DFT results

At the r2SCAN+rVV10 with HSE06 band edges level, a body-centered cubic W(100)/t-HfO2(001) Schottky contact (remark: this method failed a lab check: a barrier's change between two metals on one substrate) shows a barrier height ΦBn of 1.78 eV and a barrier height ΦBp of 4.52 eV. According to r2SCAN+rVV10 with HSE06 band edges, an orthorhombic Ni3B(010)/hexagonal BeO(10-10) Schottky contact (remark: this method failed a lab check: a barrier's change between two metals on one substrate) has a barrier height ΦBn of 4.81 eV and a barrier height ΦBp of 4.78 eV. According to r2SCAN with HSE06 band edges, the TaN/Si(001) contact (remark: this method failed a lab check: a barrier's change between two nitrides or other such compounds on Si or Ge) has a barrier height ΦBn of 0.636 eV and a barrier height ΦBp of 0.483 eV. According to r2SCAN+rVV10 with HSE06 band edges, a cubic TiN(100)/tetragonal Cu2ZnGeS4(110) Schottky contact (remark: this method failed a lab check: a barrier's change between two metals on one substrate) has a barrier height ΦBn of -0.00610 eV and a barrier height ΦBp of 1.67 eV. According to r2SCAN+rVV10 with HSE06 band edges, a rhombohedral Ni3S2(01-12)/orthorhombic P2O5(100) Schottky contact (remark: this method failed a lab check: a barrier's change between two metals on one substrate) has a barrier height ΦBn of 0.979 eV and a barrier height ΦBp of 6.63 eV. According to r2SCAN+rVV10 with HSE06 band edges, monolayer ZrSe2 on Au(111) (remark: this method failed a lab check: a barrier's change between two contacts, against spectra) has a barrier height ΦBn of 0.255 eV and a barrier height ΦBp of 0.787 eV. According to r2SCAN+rVV10 with HSE06 band edges, a hexagonal ScB2(11-20)/orthorhombic TlF(100) Schottky contact (remark: this method failed a lab check: a barrier's change between two metals on one substrate) has a barrier height ΦBn of 0.476 eV and a barrier height ΦBp of 3.02 eV. According to r2SCAN+rVV10 with HSE06 band edges, a monoclinic MoO2(010)/cubic SiC2N4(111) Schottky contact (remark: this method failed a lab check: a barrier's change between two metals on one substrate) has a barrier height ΦBn of 3.56 eV and a barrier height ΦBp of 2.00 eV. According to r2SCAN+rVV10 with HSE06 band edges, Pd(110)/MoSi2N4 monolayer (remark: this method failed a lab check: a barrier's change between two contacts, against spectra) has a barrier height ΦBn of 0.450 eV and a barrier height ΦBp of 1.93 eV. According to r2SCAN+rVV10 with HSE06 band edges, HfTe2/ZrSe3 monolayer (remark: this method failed a lab check: a barrier's change between two contacts, against spectra) has a barrier height ΦBn of 0.386 eV and a barrier height ΦBp of 0.838 eV. At the r2SCAN with HSE06 band edges level, the NiGa/Ga2AsSb(001) contact (remark: this method failed a lab check: a barrier's change between two contacts on one III–V crystal; this method failed a lab check: a barrier's change between two nitrides or other such compounds on Si or Ge) shows a barrier height ΦBn of 0.181 eV and a barrier height ΦBp of 0.230 eV. According to r2SCAN+rVV10 with HSE06 band edges, a face-centered cubic Pt(100)/tetragonal PrOBr(001) Schottky contact, lattice match 2 (remark: this method failed a lab check: a barrier's change between two metals on one substrate; 4f levels left out) has a barrier height ΦBn of 2.27 eV and a barrier height ΦBp of 3.11 eV.